compound	space group	case	theory	result
AgAu₅Hf₄Pd₂	I4mm, no. 107	-	PBEsol	N(E) within ~0.4 eV of E_F 0.328 states/eV per atom; energy relative to the composition-weighted average of Hf₂PdAu₃ and Hf₂PdAg₃ in their P4mm forms -6.978 meV atom⁻¹
Br₃CsIn (010) surface	P1̄, no. 2	15.0 Å slab	PET-OMAD-S (machine-learned potential)	E_surf 0.11 J m-2